Computed values

[LAK on r2SCAN geometries] amorphous InGaZnO4 (cooled at 270 K/ps), O atom (bonded to 2 Ga and 1 Zn; 3.37 Å from the defect) at an O vacancy (charge +2; the missing O was bonded to 1 In and 2 Zn; nearest metals Zn at 2.6 Å, Zn at 2.7 Å, In at 3.1 Å, Zn at 3.5 Å and Ga at 3.6 Å) (remark: such values missed their lab check; a learned potential made the glass; includes a lasting rearrangement of the glass; the sign means little, as η is near 1): C_Q (e²qQ/h) of ¹⁷O = 3.20 MHz
[LAK on r2SCAN geometries] amorphous In-Ga-Zn oxide (In:Ga:Zn = 4:1:1), O atom (bonded to 3 In; to 3 In and 1 Ga without the defect; 2.72 Å from the defect) at an O vacancy holding one H (charge +1; as H on metal; the missing O was bonded to 1 In and 2 Ga; nearest metals Ga at 1.8 Å, In at 2.3 Å, Ga at 2.7 Å, In at 3.6 Å and In at 3.6 Å) (remark: such values missed their lab check; a learned potential made the glass; the sign means little, as η is near 1): C_Q (e²qQ/h) of ¹⁷O = 2.92 MHz